Formula  Symmetry  Case  Theory  Remark  Result  experiment
AuGaTe2  #1  Bi dopant on a Te site (site 1 of 4), 1 in 12  HSE06+D3(BJ)  -  theoretical gap between filled and empty levels 0.000 eV  -
V2TiMoO8  Immm  N substituting for O (next to 1 Mo, 1 Ti and 1 V), 1 in 24  r²SCAN+D3(BJ)-ATM  -  density of states within about 0.4 eV of the Fermi level 0.320 states/eV per atom; spin polarisation near the Fermi level 97.13 %; net spin moment of the cell 11 μB; largest spin moment on one atom 1.345 μB  -
BaYNO  Pca21  (100) surface, 10.7 Å film  HSE06  -  electron affinity 1.21 eV  -
LiNaPb2BrCl5  P1  -  r2SCAN  -  formation energy -1.61 eV per atom  -
Bi2SSeCl2  #8  -  HSE06+D3  -  volume 29.6 Å³ per atom  -
β-lithium ferrophosphate  -  neutral P-on-Li antisite defect, 28-atom cell  PBEsol  -  net spin moment of the cell 16 μB; largest spin moment on one atom 3.464 μB  -
LaCoC  #131  neutral C vacancy, 24-atom cell  PBEsol  doubtful  density of states within about 0.4 eV of the Fermi level 0.794 states/eV per atom  -
filled skutterudite LaRu4As12  #204  Pb dopant on an As site, 1 in 24  HSE06  -  substitution energy 1.98 eV  -
TiNb3Ga2  -  (010) film, about 13 Å thick (on the ordered crystal's own axes), with Zn for the outermost Ga  LDA  -  work function 3.64 eV  -
MoCr2  #194  neutral C interstitial, 36-atom cell, Cr-rich  PBEsol  -  formation energy 0.28 eV  -
SrRuPF  #129  -  PBEsol  -  bulk modulus 92 GPa  -
CsMnVCl6  #149  neutral H interstitial, 27-atom cell  PBEsol  -  density of states within about 0.4 eV of the Fermi level 0.424 states/eV per atom; spin polarisation near the Fermi level 100 %; net spin moment of the cell 22 μB; largest spin moment on one atom 4.371 μB  -
W3VS6Se2  #44  -  PBEsol+DMFT  -  largest lasting moment of a d shell in the paramagnet 0.281 μB; largest instantaneous moment of a d shell 1.806 μB  -
Mg3VRh4  #123  -  PBEsol  -  transverse speed of sound in a polycrystal 2.872 km/s; elastic Debye temperature 394.1 K  -
Cu2ZnSiSe4  Pmn21  In substituting for Cu, 1 in 8  BEEF-vdW  -  theoretical widest gap near the Fermi level 0.651 eV; theoretical gap between filled and empty levels 0.651 eV  undoped Cu2ZnSiSe4 (orthorhombic, wurtzite-derived, Pmn21): band gap = 2.2 eV
BaZn2Al(11-20)  #166  8.8 Å film  PBEsol  -  theoretical band gap 0.00 eV  -
Bi2InS4I  C2/m  Sb substituting for S (next to 1 Bi and 2 In), 1 in 24  r²SCAN+rVV10  doubtful: it includes the strain energy of another functional's geometry  substitution energy 2.60 eV  -
Mg3Au12In  #123  -  r2SCAN  -  density of states within about 0.4 eV of the Fermi level 0.306 states/eV per atom  -
rhodium(III) fluoride (RhF3)  #227  O dopant on a F site, 8.33% O  PBEsol+DMFT  -  largest lasting moment of a d shell in the paramagnet 0.249 μB; largest instantaneous moment of a d shell 1.101 μB  -
InAl3Te2S2  Cm  -  LC-ωPBE+SOC  -  theoretical band gap 4.27 eV  -
ZrTi2Nb2N5  #107  As dopant on a N site (next to 5 Ti and 1 Zr), 1 in 25  optPBE-vdW  doubtful: it includes the strain energy of another functional's geometry  substitution energy 4.16 eV  -
Ta3Au  #123  neutral Ta-on-Au antisite defect, 32-atom cell, Ta-rich  AM05  doubtful: it includes the strain energy of another functional's geometry  formation energy -0.10 eV  -
PdCu4Zn5  -  thin film exposing the (110) face, about 8 Å thick, with Mg for the outermost Zn  PBEsol  doubtful  density of states within about 0.2 eV of the Fermi level 0.389 states/eV per atom  -
VFe2PdPt5  Fmm2  -  MACE-MPA-0 (machine-learned potential)  -  bulk modulus 223 GPa  -
Ca4Ag2AuBi  R-3m  -  PBEsol  -  elastic constant C33 65.68 GPa; elastic constant C44 19.98 GPa; highest zone-centre vibration of the computed cell 194.1 cm⁻¹; Poisson's ratio (Hill average) 0.308; longitudinal speed of sound in a polycrystal 3.308 km/s; transverse speed of sound in a polycrystal 1.743 km/s  -
PbSn5Se6(010)  #12  19.0 Å film  HSEsol+SOC  doubtful: so small a gap may close between the k-points  theoretical band gap 0.07 eV  -
ThS2  Fm-3m  (311) surface, 11.9 Å film  HSE12s  -  electron affinity 3.08 eV  -
ScHfCuGa  F-43m  neutral Ga-on-Sc antisite, 32-atom cell, from the pure elements  PBEsol  -  formation energy 0.73 eV  -
WPd4  I4/m  -  HISS+SOC  -  theoretical band gap 0.00 eV  -
ZrTi4VN6  #1  neutral vanadium-on-Ti antisite defect (site 4 of 4), 36-atom cell, from the pure elements  HSE06  doubtful: it includes the strain energy of another functional's geometry  formation energy 1.23 eV  -
TaNbO5  #6  neutral O vacancy (next to 2 Nb), 28-atom cell, from the pure elements  PBEsol  -  formation energy 4.93 eV  -
Nb2TiVO8  #44  -  HSE06  -  magnetic moment 0.25 μB per atom  -